[r2SCAN+rVV10] a 2-atom Co cluster on bare Ge(100), with buckled dimers (p(2×2)), lowest form found, including any reaction with the surface (remark: an atom lies within the surface; it reacts with the surface, and a lower structure may well be missing): smallest Co-Co separation within the cluster = 2.68 Å, d_min(Ge_surf) = 2.18 Å, Q_Bader of the cluster = -0.31 e, net Hirshfeld spin moment of the cluster = 1.0 μB, E_adh, frozen free-cluster reference (positive = bound) = 6.41 eV